First-principles data

Task: estimate the DFT-HSE06 result for a Ga vacancy (V_Ga) in wurtzite gallium mononitride (charge -1, spin 1, about Cs symmetry, nucleus: Ga with 4 N at 1.86 to 1.99 Å, 3.32 Å from the atom with the most spin, mean of 2 alike).
Answer: ⁶⁹Ga quadrupolar coupling constant C_Q -28.0 MHz, electric field gradient asymmetry parameter 0.05, N↑ − N↓ in the atom's Voronoi cell -0.001 electrons, site-projected net spin of s character (PAW sphere) -0.001 electrons and p-orbital spin population in the atom's PAW sphere -0.001 electrons